Calculated properties

We ran WC on the (1 1 0) facet of Ag-Cu compound Ag₃Cu₇ (space group Pmmm, #47) (film 8.1 angstroms in thickness) (remark: doubtful: it includes the strain energy of another functional's geometry) and found that its γ_surf is 1.5 J/m2.
We ran r2SCAN on the V-Cu-Zn compound VCuZn₆ (space group P4/mmm, #123) and found that its cell parameter a is 3.957 Å and its c-axis lattice parameter is 6.844 Å.
We ran SevenNet-l3i5+D3(BJ) (machine-learned potential) on a neutral H vacancy (site 3 of 3) in NaH3O2 (space group Pbca) (48-atom cell, from the pure elements) and found that its formation enthalpy is 2.8 eV.
We ran r2SCAN on the (101̄0) facet of Y-Sc-Ni compound YSc₃Ni₄ (space group R3̄m, #166) (film 3.8 angstroms in thickness) and found that its electronic DOS in a window of about ±0.2 eV centered on the Fermi energy is 0.759 states/eV per atom.
When a neutral native yttrium interstitial (Yᵢ) in Y-Zn-Ga compound YZnGa₅ (space group P4/mmm, #123) (28-atom cell, chemical potentials of the pure elements) is calculated with HSE06 (remark: doubtful: it includes the strain energy of another functional's geometry), the formation enthalpy is -2.7 eV.
We ran PBEsol on yttrium on the zirconium site (Y(Zr)) in Zr-Ti-Al compound Zr₂TiAl (space group Fm3̄m, #225) (site fraction 1/16) and found that its electronic DOS in a window of about ±0.4 eV centered on the Fermi energy is 1.236 states/eV per atom, its spin polarisation near the Fermi level is 6.78 %, its total magnetic moment per cell is 12.11 Bohr magnetons and its largest single-site spin moment (m_max) is 1.126 Bohr magnetons.
When magnesium on the silver site (Mg(Ag)) in Ca-Ag-Cd compound Ca₅Ag₂Cd (space group Fmmm, #69) (site fraction 1/8) is calculated with v2-sregTM, the electronic DOS in a window of about ±0.4 eV centered on the Fermi energy is 0.744 states/eV per atom.
When Sc3Ag3TeSe5 (space group P31m) is calculated with PET-MAD-S 1.6+D3(BJ) (machine-learned potential), the average volume per atom is 22 Å3/atom.